Simulation summary

nickeline (NiAs) in P63/mmc, +2% biaxial strain in the (10-10) plane / PBEsol / unit cell dimension c: 5.042 Å / calculated density: 7.859 g/cc / mean nearest-neighbour (NN) spacing: 2.422 Å / minimum distance from As to its nearest neighbors: 2.422 Å / maximum distance from As to its first-shell neighbors: 2.434 Å / ε<sub>⊥</sub> (normal to the (10-10) plane): -2.297 %; vs experiment: unstrained NiAs (niccolite, P63/mmc): a = 3.618, c = 5.034 Å (298 K, X-ray diffraction); unstrained NiAs (nickeline, P63/mmc): density = 7.78 g/cm³ (specific gravity)